DFT results

| formula | case | theory | remark | result |
|---|---|---|---|---|
| reaction HI* → H* + I* on Al/Ni-terminated NiAl(110) precovered with 10.7 O per nm² | 0.94 nm² cell | r2SCAN+rVV10//rev-vdW-DF2 | the same calculation in rev-vdW-DF2 missed its lab check on clean surfaces' barriers; the surface itself rearranges; an adsorbed state may be short-lived; the saddle is mainly another motion than the bond's breaking | transition-state energy relative to the adsorbed reactant 0.23 eV |
| MoOCl* dissociation to MoO* and Cl* on the Mo/N termination of β-Mo₂N(001) | - | rev-vdW-DF2 | this method missed its lab check; the saddle has no imaginary mode on a rigid slab | transition-state energy relative to the adsorbed reactant 1.07 eV |
| surface reaction CH₂CH(a) → C₂H₂(a) + H(a) on the Si termination of hexagonal MoSi₂(101̄1) | - | optB88-vdW//rev-vdW-DF2 | the same calculation in rev-vdW-DF2 missed its lab check; the saddle has no imaginary mode on a rigid slab; the barrier may be too low, as DFT didn't follow the whole path | transition-state energy relative to the adsorbed reactant 0.84 eV |
| AlHI(a) → AlI(a) + H(a) on the Cu(111) facet | - | rev-vdW-DF2 | this method missed its lab check; an adsorbate has partly split | transition-state energy relative to the adsorbed reactant 0.27 eV |
| the reaction MoH(Cp)* → MoH* + (Cp)* on Mo(321) | - | RPBE//rev-vdW-DF2 | only an estimate, as no saddle converged | transition-state energy relative to the adsorbed reactant 1.29 eV |
| reaction Zr(N(CH3)2)3* → Zr(N(CH3)2)2* + N(CH3)2* on Si-terminated ZrSi2(021) (axes c < a < b) | - | r2SCAN+rVV10//rev-vdW-DF2 | the same calculation in rev-vdW-DF2 missed its lab check | transition-state energy relative to the adsorbed reactant 0.18 eV |
| Ni(CH₂CHCH₂)* → Ni* + CH₂CHCH₂* on the Ni/Si-terminated NiSi(111) surface | - | optB88-vdW//rev-vdW-DF2 | the same calculation in rev-vdW-DF2 missed its lab check; the saddle has no imaginary mode on a rigid slab | transition-state energy relative to the adsorbed reactant 0.96 eV |
| CCHNHC(a) → CCHNC(a) + H(a) on the Ni(111) facet | - | r2SCAN+rVV10//rev-vdW-DF2 | the same calculation in rev-vdW-DF2 missed its lab check | transition-state energy relative to the adsorbed reactant 1.39 eV |
| reaction Ru(dmbd)(CO)2* → Ru(CO)2* + dmbd* on Ru(0001) | dmbd: 2,3-dimethylbutadiene | rev-vdW-DF2 | this method missed its lab check; an earlier saddle may be higher; only an estimate, as no saddle converged | transition-state energy relative to the adsorbed reactant 1.31 eV |
| reaction Ir(C2H4)(acac)* → Ir(acac)* + C2H4* on Ir(111) | acac: acetylacetonate | RPBE//rev-vdW-DF2 | the barrier may be too low, as DFT didn't follow the whole path | transition-state energy relative to the adsorbed reactant 0.93 eV |
| the reaction Al(CH3CH(CH3)O)I2* → Al(CH3CH(CH3)O)I* + I* on Al-terminated Al3Ti(110) | - | optB88-vdW//rev-vdW-DF2 | the same calculation in rev-vdW-DF2 missed its lab check; the top lies below the separated reactants or products | transition-state energy relative to the adsorbed reactant 0.13 eV; apparent activation barrier, referenced to the gas-phase reactant -2.84 eV |
| reaction Al(CH3CH(CH2)CH3)(acac)* → Al(CH3CH(CH2)CH3)* + acac* on Al-terminated θ-CuAl2(001) | acac: acetylacetonate | r2SCAN+rVV10//rev-vdW-DF2 | the same calculation in rev-vdW-DF2 missed its lab check; DFT didn't follow the whole path | transition-state energy relative to the adsorbed reactant 0.95 eV |
| rearrangement of Ti(NH)Cl₂* into Ti(HCl)NCl* on the N/Ti termination of TiN(100) | - | optB88-vdW//rev-vdW-DF2 | the same calculation in rev-vdW-DF2 missed its lab check | transition-state energy relative to the adsorbed reactant 3.00 eV |
| reaction Ta((CH3)3CN)(N(CH3)2)(NH)* → Ta((CH3)3CN)(N(CH3)2)N* + H* on N-terminated ε-TaN(10-11) | - | optB88-vdW//rev-vdW-DF2 | the same calculation in rev-vdW-DF2 missed its lab check | transition-state energy relative to the adsorbed reactant 1.14 eV |
| F atom transfer from adsorbed SiFI₂ to the Si-terminated C54-TiSi₂(111) surface, leaving SiI₂* | - | RPBE//rev-vdW-DF2 | - | transition-state energy relative to the adsorbed reactant 0.51 eV |
| the reaction SiN* → N* + Si* on Rh(211) | - | optB88-vdW//rev-vdW-DF2 | the same calculation in rev-vdW-DF2 missed its lab check | transition-state energy relative to the adsorbed reactant 0.77 eV |